DFT results

- HfTaSi2 (11-20) surface (R-3m), 7.3 Å film: PBEsol workfunction 4.49 eV
- Ga4Al2N3P3 (Cm), C substituting for N (site 2 of 3), 16.7% C: LDA density of states within about 0.4 eV of the Fermi energy 0.104 states/eV per atom